DFT results

When a near-interface O vacancy with added NH, for a-HfO$_2$ on a-In$_2$O$_3$ (0.6 Å into the amorphous In2O3 from interface 1) is calculated with DFT-r2SCAN (remark: one site in one model; the glass itself may hold the carrier; the passivant doesn't stay bonded at the defect; includes a wider rearrangement of the stack; the same calculation in HSE06 missed its lab check), the (+4/+2) charge transition level above the a-In$_2$O$_3$ VBM is 0.56 eV.